Computed values

Within DFT-PBEsol, KNaS [P6₃/mmc] is found to have a formation enthalpy of -1.05 eV per atom.
RbCuS [I4/mmm] (started as I4/mmm) was studied in MS-PBEl, where its cell volume per atom equals 34.8 A^3/atom.
Within DFT-PBEsol, Au₂CuSn [P4/mmm] is found to have a direction-averaged resistivity scaling figure of merit (ρ_0λ) of 9.297 10⁻¹⁶ Ω m², a basal-plane ρλ of 9.475 10⁻¹⁶ Ω m², a ρ_0λ along c of 8.960 10⁻¹⁶ Ω m², a Poisson's ratio from the Hill-averaged bulk and shear moduli of 0.432, a polycrystalline longitudinal sound velocity of 3.315 km s⁻¹ and a S-wave velocity of the polycrystalline material of 1.143 km s⁻¹.
galena (PbS) [Fm-3m] (+2% biaxial strain in the (111) plane) was studied in WC, where its lowest optical phonon frequency at Γ (imaginary shown as negative) equals 72.22 cm-1.
Sc₂InGa₂N₅ [I4mm] (on the lattice of Sc2InAl2N5) was studied in DFT-r2SCAN, where its computed E_g^dir equals 1.313 eV.
Within DFT-HSE06, MgTaCo₂ [P4/mmm] (+1.6% biaxial strain in the (001) plane) is found to have a mean density of states in a window of roughly ±0.2 eV centred on E_F of 0.364 states/eV per atom, a spin polarization near E_F of -18.40 % and a largest local magnetic moment (spin contribution) of 1.629 μB.
Within DFT (LDA), Sc₃SbTe₂ [Immm] (remark: doubtful: it includes the strain energy of another functional's geometry) is found to have a formation enthalpy of -1.14 eV per atom.
Y₃LiCu₂ [P4/mmm] (on the lattice of Y3PdCu2) was studied in DFT-r2SCAN, where its mean density of states in a window of roughly ±0.2 eV centred on E_F equals 0.618 states/eV per atom, its orientationally averaged unscreened plasma frequency equals 4.467 eV, its free-carrier plasma energy in the ab plane equals 4.773 eV, its ω_p ∥ c equals 3.782 eV, its direction-averaged resistivity scaling figure of merit (ρ_0λ) equals 12.83 10⁻¹⁶ Ω m² and its basal-plane ρλ equals 11.39 10⁻¹⁶ Ω m².
ZnIr₂Te₄ [Fd-3m] was studied in PET-OMAD-S (machine-learned potential), where its formation enthalpy equals -0.20 eV per atom.
Within DFT-r2SCAN, gallium arsenide [I4mm] is found to have a lowest optical phonon frequency at Γ (imaginary shown as negative) of 153.3 cm-1.
Within DFT-HSE06, GaAlIn₂As₂PSb [Pm] is found to have a computed E_g of 0.39 eV.
Within QSGW, hexagonal BaBr2 [P-62m] (-1.5% uniaxial strain along [1-100]) is found to have a computed E_g^dir of 6.648 eV.
HfTiC2 [Pmmn] was studied in r2SCAN+SOC, where its cell volume per atom equals 11.3 A^3/atom.
Within DFT-HSE06, Ru2CoAl4 [R-3m] (+1% uniaxial strain along [11-20]) is found to have a computed E_g of 0.00 eV.
Cd₄Zn₂S₃Se₃ [P3m1] was studied in DFT-PBEsol, where its c13 equals 42.19 GPa, its c33 equals 107.4 GPa, its c44 equals 15.91 GPa, its Poisson's ratio from the Hill-averaged bulk and shear moduli equals 0.356, its polycrystalline longitudinal sound velocity equals 4.036 km s⁻¹ and its S-wave velocity of the polycrystalline material equals 1.908 km s⁻¹.
Within DFT-r2SCAN, KAlS₂ [C2] is found to have an ε_s of 7.2.
Within DFT-PBEsol, K2Na2SnO4 [C2/m] is found to have a cell volume per atom of 15.9 A^3/atom.
Ni3S [Cmcm] (+3% biaxial strain in the (001) plane) was studied in r2SCAN+rVV10, where its mean density of states in a window of roughly ±0.2 eV centred on E_F equals 0.976 states/eV per atom, its energy difference ΔE with respect to the unstrained lattice equals 12.77 meV per atom and its average of the two in-plane principal stresses (tension taken as positive) equals 5.762 GPa.
Ti₈Si₅C [I-4] was studied in DFT-PBEsol, where its cell volume per atom equals 14.4 A^3/atom.
LaPt2Zn3 [P6/mmm] was studied in PET-MAD-S 1.6 (machine-learned potential), where its K_0 equals 118 GPa.
Ga₂AlN₂P [Imm2] was studied in TASK, where its computed E_g^dir equals 1.151 eV.
Within PET-OMat-S (machine-learned potential), MgScAgNi [F-43m] (on the lattice of MgScPdNi) is found to have a lowest optical phonon frequency at Γ (imaginary shown as negative) of 104.0 cm-1.
HfZrMoRh [P4mm] was studied in DFT-HSE06, where its lowest optical phonon frequency at Γ (imaginary shown as negative) equals 88.31 cm-1.
Within DFT (LDA), NaRb₂TlF₆ [R-3] (-2.25% biaxial strain in the (0001) plane) is found to have an energy difference ΔE with respect to the unstrained lattice of 3.470 meV per atom and an average of the two in-plane principal stresses (tension taken as positive) of -1.572 GPa.
NbCu [P4/mmm] was studied in DFT-PBEsol, where its mean density of states in a window of roughly ±0.2 eV centred on E_F equals 0.864 states/eV per atom, its mean magnitude of the group velocity on the Fermi surface equals 5.089 10⁵ m/s, its modulus of rigidity (Hill average) equals 60.44 GPa, its Young's modulus (Voigt–Reuss–Hill average) equals 163.2 GPa, its orientationally averaged unscreened plasma frequency equals 7.557 eV and its free-carrier plasma energy in the ab plane equals 8.413 eV.
W₃MoS₂Se₆ [P3m1] (-0.75% biaxial strain in the (0001) plane) was studied in GFN1-xTB (tight binding) (remark: doubtful: it relaxed to a cell whose proportions differ from the given one's by over 8%), where its energy difference ΔE with respect to the unstrained lattice equals 1.306 meV per atom and its average of the two in-plane principal stresses (tension taken as positive) equals -1.535 GPa.
Hf3FeCo2Pt6 [C2/m] was studied in WC, where its magnetization M equals 0.30 μB/atom.
CaZn3W4O16 [P2] was studied in PET-OMAD-S+D3(BJ) (machine-learned potential) (remark: without LO-TO splitting), where its highest phonon wavenumber at q = 0 (without LO–TO splitting) equals 891 cm-1.
CsOsF6 [R-3] (-1.5% uniaxial strain along [1-100]) was studied in DFT-HSE06 (remark: doubtful: two programs disagree under PBEsol), where its cell volume per atom equals 19.5 A^3/atom.
Within r2SCAN+SOC, Ti₆CuPd [Pm-3] is found to have a formation enthalpy of -0.20 eV per atom.
CdAlSbSe [R3m] (-1% biaxial strain in the (0001) plane) was studied in DFT-HSE06, where its computed E_g^dir equals 1.212 eV, its energy difference ΔE with respect to the unstrained lattice equals 1.925 meV per atom and its average of the two in-plane principal stresses (tension taken as positive) equals -1.074 GPa.
AlIn₂GaO₄F₄ [Cm] was studied in SevenNet-0 (machine-learned potential), where its K_0 equals 107 GPa.